DFT results

Q: What does transition-state theory on HSE06-D3(BJ)//r2SCAN+rVV10 give for the reaction [C4H7O2]* + HfCp(NMe2)3 → NMe2* + [C4H7O2]Hf(C5H5)(NMe2)2 (HfCp(NMe2)3 = (cyclopentadienyl)tris(dimethylamido)hafnium) at a full inhibitor layer of butanoic acid (bound by nPrCOOH + OH* → C4H7O2* + H2O; 3.4 per nm²), less one molecule per cell, on amorphous SiO2 with 4.1 OH per nm² (1.45 nm² cell, gas at 10 Pa) (remark: not checked against measurements; a higher saddle may lie on the way; an unconfirmed saddle; one patch of a glass that a learned potential made; the by-product is still bonded; the separated products may be too high; the slab has a lower form; with estimated vibrations)?
A: The base-10 logarithm of the per-site net rate in s⁻¹ at 150 °C, assuming no competing reactions is -14.8, the base-10 logarithm of the per-site net rate in s⁻¹ at 250 °C, assuming no competing reactions is -12.9 and the base-10 logarithm of the per-site net rate in s⁻¹ at 350 °C, assuming no competing reactions is -11.6.

Task: estimate the transition-state theory on rev-vdW-DF2//r2SCAN+rVV10 result for the reaction O-[C3H9Si]* + MoCl5 → O-MoCl4* + [C3H9Si]Cl at a full inhibitor layer of (dimethylamino)trimethylsilane (bound by SiMe3(NMe2) + H* → SiC3H9* + C2H7N; 2.5 per nm²) on amorphous HfO2 with 6.7×10¹⁴ OH/cm² (1.19 nm² cell, gas at 10 Pa) (remark: not checked against measurements; an unconfirmed saddle; one patch of a glass that a learned potential made; other bonds change too; with estimated vibrations).
Answer: base-10 logarithm of the per-site net rate in s⁻¹ at 250 °C, assuming no competing reactions -11.0, base-10 logarithm of the per-site net rate in s⁻¹ at 400 °C, assuming no competing reactions -9.0 and base-10 logarithm of the per-site net rate in s⁻¹ at 550 °C, assuming no competing reactions -7.7

Q: What does transition-state theory on r2SCAN+rVV10 give for the reaction Ru(tmm)(CO)3 → Ru(tmm)(CO)2* + CO* (Ru(tmm)(CO)3 = tricarbonyl(trimethylenemethane)ruthenium) at a full inhibitor layer of bis(dimethylamino)dimethylsilane (bound by SiMe2(NMe2)2 → SiC6H17N2* + ½ H2; 1.9 per nm²) on bare Ru(0001) (1.57 nm² cell, gas at 10 Pa) (remark: not checked against measurements; from a constrained structure, not a true saddle; the inhibitors move aside, over an unknown barrier; the top may be a constrained point on the way into the layer; with estimated vibrations)?
A: The base-10 logarithm of the per-site net rate in s⁻¹ at 150 °C, assuming no competing reactions is -11.2, the base-10 logarithm of the per-site net rate in s⁻¹ at 250 °C, assuming no competing reactions is -9.4 and the base-10 logarithm of the per-site net rate in s⁻¹ at 350 °C, assuming no competing reactions is -8.1.

Task: estimate the transition-state theory on rev-vdW-DF2//r2SCAN+rVV10 result for the reaction O-H* + WCl5 → O-WCl4* + HCl at a full inhibitor layer of bis(dimethylamino)dimethylsilane (bound by SiMe2(NMe2)2 + H* → SiC4H12N* + C2H7N; 1.8 per nm²) on amorphous Al2O3 with 7.2×10¹⁴ OH/cm² (1.11 nm² cell, gas at 10 Pa) (remark: not checked against measurements; from a constrained structure, not a true saddle; one patch of a glass that a learned potential made; the slab has a lower form; the top may be a constrained point on the way into the layer; with estimated vibrations).
Answer: base-10 logarithm of the per-site net rate in s⁻¹ at 250 °C, assuming no competing reactions -0.2, base-10 logarithm of the per-site net rate in s⁻¹ at 400 °C, assuming no competing reactions -0.4 and base-10 logarithm of the per-site net rate in s⁻¹ at 550 °C, assuming no competing reactions -0.4